ZnEt2 adsorbed on fluorinated wurtzite ZnO(10-10), with 11.9 F per nm², coverage 0.50 per nm², intact by r2SCAN+rVV10 (remark: the surface is metastable, as it has a lower form; a bond of the surface opens) => deformation energy of the surface 1.19 eV, ΔE_def of the adsorbate 1.04 eV, adsorbate-slab interaction energy, excluding deformation energies -3.40 eV, E_ads,nl (nonlocal dispersion part of the adsorption energy) -0.35 eV